{"formula": "monoclinic KBaB5O9", "sg": "P2_1/c", "xc": "r2SCAN meta-GGA", "theoretical min. direct gap [eV]": 5.59}
{"formula": "monoclinic K3CdB5O10", "sg": "P2_1/c", "xc": "HSE06+D3", "theoretical min. direct gap [eV]": 5.82}